Crystal & System & Theory & Remark & Result \\
\hline
SiHCl2 adsorbed on Si-terminated NiSi2(111) & - & rev-vdW-DF2 & this method missed its lab check & energy of formation from HCl(g), SiH4(g) and H2(g) -2.42 eV \\
gas-phase ion-pair formation e⁻ + Cu(acac)(C2H4) → Cu(C2H4)⁺ + acac⁻ + e⁻ & acac: acetylacetonato & PBE0-D3(BJ)//ωB97X-D3(BJ) & not checked against measurements & E_th (thermochemical, 0 K) 7.91 eV \\